First-principles data

Calculations on a neutral missing Pt atom in RhPt2Zn (space group Cmmm) (32-atom cell) with BEEF-vdW yield a density of states N(E) averaged over approximately E_F ± 0.4 eV of 0.816 states/eV per atom.

With GGA-PBEsol, we obtain for the (100) surface of SrPdNiSb2 (space group P4/nmm) (6.8 Å film) a density of states N(E) averaged over approximately E_F ± 0.2 eV of 0.783 states/eV per atom.

With HSE06+D3(BJ), we obtain for In4Pb3GeTe4 (space group Pm) (remark: doubtful: it includes the strain energy of another functional's geometry) an energy relative to the composition-weighted average of InGeTe and InPbTe in their R-3m forms of 0.405 meV atom⁻¹.

With GGA-PBEsol, we obtain for the Al5As3Sb2(010) surface (space group Imm2) (10.4 Å film) an electron affinity of 4.62 eV.

Calculations on the MnAuO3(100) surface (space group P2_1/m) (4.4 Å film) with HISS (remark: not the ground state) yield an ionization potential of 8.72 eV.

Calculations on a (100) film of LaPtRhGe2 (about 8 Å thick (on the ordered crystal's own axes), with Ru for the outermost Pt) with optB88-vdW yield a density of states N(E) averaged over approximately E_F ± 0.2 eV of 0.516 states/eV per atom.

Calculations on Mn6Co5Ga (space group Cmmm) with PET-OMat-S (machine-learned potential) yield an E_f of -0.09 eV/atom.

Calculations on Rh2Si (space group Pnma) with GGA-PBEsol yield an E_f of -0.77 eV/atom.

Calculations on the strontium iodide(010) surface (space group Pbca) (7.6 Å film) with r²SCAN yield an ionization potential of 6.72 eV.

With r²SCAN, we obtain for Ba2Al3GaSe8 (space group Pm) an average electron effective mass of 0.55 m_e.

Calculations on the IrCo(0001) surface (space group R-3m) (8.3 Å film) with DFT-LDA yield a total magnetic moment per atom of 1.02 μB per atom.

Calculations on the strontium arsenide(010) surface (space group Immm) (11.9 Å film) with HSE yield an electron affinity of 2.53 eV.